MnCoPtNi (Pmmm, no. 47), +0.75% biaxial strain in the (001) plane by DFT-PBEsol -> density of states N(E) averaged over approximately EF ± 0.2 eV 1.157 states/eV per atom, Fermi-surface average of vF 2.613 10⁵ m/s, DOS spin polarization near EF 30.18 %, largest single-site spin moment (m_max) 2.897 μB, E(ε) − E(0) 1.438 meV atom⁻¹, average in-plane normal stress (+ tensile, − compressive) 2.517 GPa
TaNi6Sn (P4/mmm), +2% biaxial strain in the (110) plane, other dimensions held by DFT (LDA) -> density of states N(E) averaged over approximately EF ± 0.2 eV 0.604 states/eV per atom
Ga₂C (P6₃/mmc, no. 194) by r2SCAN+SOC -> density of states N(E) averaged over approximately EF ± 0.2 eV 0.062 states/eV per atom
TaGe₂ (Fddd, no. 70) by MS2 -> density of states N(E) averaged over approximately EF ± 0.2 eV 0.406 states/eV per atom
ZrRhPt (P63/mmc) by vdW-DF-cx -> density of states N(E) averaged over approximately EF ± 0.2 eV 0.604 states/eV per atom
Bi (I4/mmm, no. 139) by mBEEF (remark: doubtful: it relaxed to a cell whose proportions differ from the given one's by over 8%) -> density of states N(E) averaged over approximately EF ± 0.2 eV 0.654 states/eV per atom, Fermi-surface average of vF 13.57 10⁵ m/s
Ta5Mo2 (R-3m) by GAM -> density of states N(E) averaged over approximately EF ± 0.2 eV 0.978 states/eV per atom
AlTi₅ (P6̄m2, no. 187), at 10 GPa by optB88-vdW -> density of states N(E) averaged over approximately EF ± 0.2 eV 0.947 states/eV per atom
ScPtNi₂ (P4/mmm, no. 123), at 10 GPa by PBEsol+SOC -> density of states N(E) averaged over approximately EF ± 0.2 eV 0.931 states/eV per atom, largest single-site spin moment (m_max) 0.165 μB, largest single-atom μ_orb (magnitude) 0.014 μB
Rh₅Ag (P4/mmm, no. 123), at 4 GPa by WC -> density of states N(E) averaged over approximately EF ± 0.2 eV 1.301 states/eV per atom
FeZn (Pm3̄m, no. 221) by WC+SOC -> density of states N(E) averaged over approximately EF ± 0.2 eV 1.005 states/eV per atom, Fermi-surface average of vF 3.007 10⁵ m/s, largest single-site spin moment (m_max) 2.297 μB
CsRbHgF₆ (P3m1, no. 156) by r2SCAN+rVV10 (remark: doubtful: the average over energy may be far from the value at the Fermi level itself, and can even change the other way) -> density of states N(E) averaged over approximately EF ± 0.2 eV 1.070 states/eV per atom
PdNi₂AgSn₂ (Cmmm, no. 65), +1.6% biaxial strain in the (100) plane by r2SCAN+SOC -> density of states N(E) averaged over approximately EF ± 0.2 eV 0.495 states/eV per atom, E(ε) − E(0) 4.108 meV atom⁻¹, average in-plane normal stress (+ tensile, − compressive) 2.374 GPa
CuInSn (P2/m, no. 10), on the lattice of AgInSn by DFT-PBEsol -> density of states N(E) averaged over approximately EF ± 0.2 eV 0.366 states/eV per atom, direction-averaged Drude plasma frequency 6.581 eV, direction-averaged resistivity scaling figure of merit (ρ0λ) 11.94 10⁻¹⁶ Ω m²
TaGa₂Al₃ (P4̄m2, no. 115), on the lattice of HfGa2Al3 by r2SCAN+SOC -> density of states N(E) averaged over approximately EF ± 0.2 eV 0.406 states/eV per atom
Au₂Cu₂SnSb (R3m, no. 160) by DFT-PBEsol -> density of states N(E) averaged over approximately EF ± 0.2 eV 0.351 states/eV per atom, direction-averaged Drude plasma frequency 5.474 eV, basal-plane Drude plasma energy ħω_p 5.981 eV, ωp ∥ c 4.282 eV, direction-averaged resistivity scaling figure of merit (ρ0λ) 14.28 10⁻¹⁶ Ω m², ρλ perpendicular to the c-axis 12.33 10⁻¹⁶ Ω m²
HfV₂C (Cmmm, no. 65), on the lattice of HfTi2C by DFT-HSE06 (remark: doubtful: the cells may be in different spin or electronic states, so their differences needn't come from the stated change) -> density of states N(E) averaged over approximately EF ± 0.2 eV 0.399 states/eV per atom
Nb2VZn (P4/mmm) by rSCAN -> density of states N(E) averaged over approximately EF ± 0.2 eV 0.824 states/eV per atom, Fermi-surface average of vF 3.453 10⁵ m/s
ZrNbWPd (Immm, no. 71), -1% uniaxial strain along [010] by DFT-PBEsol -> density of states N(E) averaged over approximately EF ± 0.2 eV 0.743 states/eV per atom, E(ε) − E(0) 0.801 meV atom⁻¹, uniaxial stress (tension positive) -1.720 GPa
YCu₄Ga₂ (I4/mmm, no. 139), on the lattice of YCu4Al2 by TM -> density of states N(E) averaged over approximately EF ± 0.2 eV 0.347 states/eV per atom
MnFeIn₂ (Fm3̄m, no. 225) by WC -> density of states N(E) averaged over approximately EF ± 0.2 eV 1.111 states/eV per atom, Fermi-surface average of vF 2.937 10⁵ m/s, DOS spin polarization near EF -67.19 %, largest single-site spin moment (m_max) 3.301 μB
WInO4 (Cmmm), +2% biaxial strain in the (001) plane by DFT-PBEsol -> density of states N(E) averaged over approximately EF ± 0.2 eV 0.218 states/eV per atom, E(ε) − E(0) 8.931 meV atom⁻¹, average in-plane normal stress (+ tensile, − compressive) 5.887 GPa
SnSi₃CGe₃ (R3m, no. 160) by GFN1-xTB (tight binding) -> density of states N(E) averaged over approximately EF ± 0.2 eV 0.119 states/eV per atom
TiAgCuSn (F4̄3m, no. 216), on the lattice of TiRhCuSn by SCAN (remark: doubtful) -> density of states N(E) averaged over approximately EF ± 0.2 eV 0.582 states/eV per atom, Fermi-surface average of vF 3.397 10⁵ m/s, largest single-site spin moment (m_max) 0.000 μB